First-principles data

At the HSE06 on r2SCAN geometries level, a Ga atom (bonded to 4 O at 1.81 to 1.90 Å) (the lower in coupling of 2 such) in low-density a-InGaZnO4 (ρ = 4.75 g/cm³) (quenched sample no. 6, free of defects) (remark: such values missed their lab check; a learned potential made the glass) shows a ⁷¹Ga C_Q of -13.5 MHz.